Crystal	Space group	System	Functional	Remark	Result
ScRuNiZn	F-43m	(110) face, slab thickness = 8.6 Å	HISS	doubtful: it includes the strain energy of another functional's geometry	surface formation energy 1.83 J/m^2
LiSr4B3N6	Im-3m	neutral boron vacancy, periodic cell with 28 atoms	DD-RSH-CAM	doubtful	calculated largest energy gap near the Fermi level 2.160 eV
Ag2HgGeSSe3	Cm	bismuth dopant on a germanium site, 1 in every 4 substituted	PET-MAD-S 1.6 (machine-learned potential)	-	energy of substitution 0.97 eV
CsHF	C2/m	K substituting for Cs, 1 in 8	hybrid DFT (HSE06)	-	calculated largest energy gap near the Fermi level 7.041 eV; calculated gap between the highest occupied and lowest unoccupied levels 7.041 eV
Sn2SSe3	Pmn21	free-standing 2D crystal, 2L	rev-vdW-DF2	doubtful	ionization energy 6.08 eV
Ta2W2MoN5	P-6m2	zirconium dopant on a tantalum site, 1 in every 8 substituted	DFT (PBEsol)	doubtful: the cells may differ in a second way, such as a distortion that only some of them made, so their differences needn't come from the stated change	energy of substitution -0.92 eV
Pb5S3SeTe	Imm2	(100) face, slab thickness = 6.4 Å	HISS+SOC	-	calculated band gap 0.00 eV
Cs2PoCl2Br4	I4/mmm	(101) face, slab thickness = 6.3 Å	HISS+SOC	-	calculated direct band gap 3.101 eV